DFT results

Formula & System & Theory & Lowest optical-branch frequency at the BZ center (negative for an imaginary mode) [1/cm] \\
\hline
wurtzite boron nitride & under biaxial strain of +2% in the (10-10) plane & revPBE+D3(BJ) & 474.4 \\